Computed values

At the SevenNet-l3i5 (machine-learned potential) level, NbRu3O8 [Cmmm] (remark: without LO-TO splitting) shows a highest optical phonon frequency at Γ of 676 cm⁻¹. According to LDA, Ba₂CaOsO₆ [Fm-3m, #225] (at p = 6 GPa) has a net magnetic moment μ of 0.1 Bohr magnetons per atom. At the PBE level, PtNiGeSi [P21/m] (+2.25% shear strain between [001] and [010]) shows a mean nearest-neighbour distance of 2.385 angstrom, a shortest Ni–neighbor distance in the first coordination shell of 2.361 angstrom and a maximum distance from Ni to its first-shell neighbors of 2.775 angstrom. According to r²SCAN, AgSn₂SbBr₈ [P4mm, #99] (remark: doubtful) has a density of states N(E) averaged over approximately E_F ± 0.4 eV of 0.158 states/eV per atom. At the PBE level, Sc₂InN₃ [P-3m1, #164] shows a volume of 12 Å3/atom. According to PET-MAD-S 1.6 (machine-learned potential), NbSiC₂ [P3m1, #156] has a G_VRH of 103.0 GPa, a Hill Young's modulus E_H of 263.3 GPa, a C11 of 350.2 GPa, a C12 of 90.00 GPa, a C13 of 126.9 GPa and a C33 of 409.9 GPa. At the PBE level, ordered TiGe₀.₅Si₁.₅ [C2, #5] (under biaxial strain of -3% in the (001) plane) shows a density of states N(E) averaged over approximately E_F ± 0.2 eV of 0.373 states/eV per atom. At the PBEsol level, Pb₃SiS₈ [R-3m, #166] shows a density of states N(E) averaged over approximately E_F ± 0.4 eV of 0.299 states/eV per atom. At the PBE+U level, Mg₃FeNi₈O₁₆ [R3m, #160] shows a ΔH_f of -1.5 eV atom⁻¹. According to MS2, a sheet of PbSnO2 (+2% uniaxial strain in its plane, at right angles to a shortest lattice vector, other dimensions held) has an IP of 4.8 eV. At the LDA level, ordered PtGe₀.₅Si₀.₅ [Pmc2₁, #26] (+0.75% uniaxial strain parallel to [010]) shows an a of 3.606 angstrom, a lattice constant b of 12.01 angstrom, a c of 5.634 angstrom, a theoretical density of 13.36 g/cm³, a mean nearest-neighbour distance of 2.432 angstrom and a shortest Si–neighbor distance in the first coordination shell of 2.399 angstrom. According to HSE06, RbGeBr₂I [P4/mmm, #123] has a calculated direct band gap of 0.791 eV. According to bond-order (force field), ordered CdSe₀.₆Te₀.₄ [Imm2, #44] has a volume of 30 Å3/atom. At the PBE level, La₂FeAlO₆ [P4/mmm, #123] (remark: doubtful) shows a net magnetic moment μ of 0.2 Bohr magnetons per atom. At the PET-OMat-S (machine-learned potential) level, ordered Cd₀.₅Zn₀.₅Sb₂ [F222, #22] shows a volume of 31 Å3/atom. At the PBE level, ordered PbZr₀.₅Ti₀.₅O₃ [P4/mmm, #123] (at p = 2.5 GPa) shows a volume change of -1.470 %. At the SCAN level, KBaZrNbO6 [F-43m] (+1.6% biaxial strain in the (001) plane) shows a calculated direct band gap of 2.749 eV. According to PET-MAD-S 1.6 (machine-learned potential), Y₂AuCuSb₄ [P-4m2, #115] has a ΔH_f of -0.7 eV atom⁻¹. According to rigid-ion Morse (force field), ordered Mg₀.₅Zn₀.₅O [P3m1, #156] (under biaxial strain of +3% in the (0001) plane) (remark: doubtful: it relaxed to a cell whose proportions differ from the given one's by over 8%) has an E_strained − E_unstrained of -4.834 meV per atom and an average in-plane normal stress (+ tensile, − compressive) of -11.07 GPa. According to PBEsol, Li2ZrF6 [P-31m] has a calculated direct band gap of 6.941 eV. At the r²SCAN level, ordered Ba₀.₅Sr₀.₅HfO₃ [I-42m, #121] shows a m_e* of 0.64 m_0. At the PBEsol+D3 level, LiAsI₄ [C2/m, #12] shows a volume of 32 Å3/atom. At the GW (G0W0 from PBE) level, SrSe [Fm-3m, #225] (shear strain of +2.4% between the [001] and [110] directions) shows a calculated direct band gap of 3.967 eV. As measured, unstrained SrSe (NaCl structure, Fm-3m) has a smallest direct gap of 4.47 eV (2 K, at X). According to PET-MAD-S 1.6 (machine-learned potential), Ge₅Si [Imm2, #44] (-3% uniaxial strain parallel to [100]) has a volume of 22 Å3/atom.